Calculated properties

At the r2SCAN+rVV10 level, YAuS$_{2}$ in R$\bar{3}$m shows a magnetization M of 0.00 μB/atom.
According to r2SCAN, V12O19 in P2 has a magnetization M of 0.30 μB/atom.
According to r2SCAN, LuScO3 in P63cm has a magnetization M of 0.00 μB/atom.
At the HSE06 level, Lu2ScAlO6 in P21/c shows a magnetization M of 0.00 μB/atom.
At the revTPSS level, MnFeB in Fmmm shows a magnetization M of 0.99 μB/atom.
According to r2SCAN, Pt7Ag8Sn in R-3m has a magnetization M of 0.00 μB/atom.
According to r2SCAN, YAl$_{12}$ in P6$_{3}$/m has a magnetization M of 0.00 μB/atom.
According to r2SCAN+rVV10, Cu$_{2}$CdSi$_{2}$P$_{4}$ in I$\bar{4}$ has a magnetization M of 0.00 μB/atom.